{"formula": "Al₆Ga₃ZrHf₂", "sg": "Fmmm", "xc": "MACE-MPA-0 (machine-learned potential)", "transverse elastic wave velocity in the polycrystal [km s⁻¹]": 3.455, "θ_D^el [K]": 441.7}
{"formula": "CdMg₃O₄", "sg": "C2/m", "xc": "DFT (PBEsol)", "transverse elastic wave velocity in the polycrystal [km s⁻¹]": 4.240, "θ_D^el [K]": 642.9}
{"formula": "TaAu", "sg": "Pmmn", "xc": "DFT (PBEsol)", "transverse elastic wave velocity in the polycrystal [km s⁻¹]": 2.089, "θ_D^el [K]": 270.6}
{"formula": "InNa₅O₄", "sg": "P2/m", "xc": "DFT (PBEsol)", "transverse elastic wave velocity in the polycrystal [km s⁻¹]": 2.652, "θ_D^el [K]": 374.7}
{"formula": "BiLi₂Rb₄Sb", "sg": "Amm2", "xc": "DFT (PBEsol)", "transverse elastic wave velocity in the polycrystal [km s⁻¹]": 1.376, "θ_D^el [K]": 134.4}
{"formula": "Mg₂Ge₂PSb₃", "sg": "C2", "xc": "DFT (PBEsol)", "transverse elastic wave velocity in the polycrystal [km s⁻¹]": 2.130, "θ_D^el [K]": 232.6}
{"formula": "ZrCs₂BrCl₅", "sg": "Cm", "xc": "PET-OMAD-S (machine-learned potential)", "transverse elastic wave velocity in the polycrystal [km s⁻¹]": 1.310, "θ_D^el [K]": 138.5}
{"formula": "ScSbO₄", "sg": "Cmmm", "xc": "DFT (PBEsol)", "transverse elastic wave velocity in the polycrystal [km s⁻¹]": 4.155, "θ_D^el [K]": 604.2}